DFT results

According to r2SCAN+rVV10, a surface Mg atom (bonded to 5 O, and to O of the adsorbate; 0.1 Å above the adsorbate-free surface's top heavy atom; one of 2 alike) beside intact adsorbed MoO2Cl2 on pristine MgO(100) (coverage 0.71 per nm²) (remark: a bond of the surface opens) has a shortest bond length Mg-O of 2.00 Å, a longest bond length Mg-O of 2.34 Å and a bond length Mg-O (to the adsorbate) of 2.13 Å.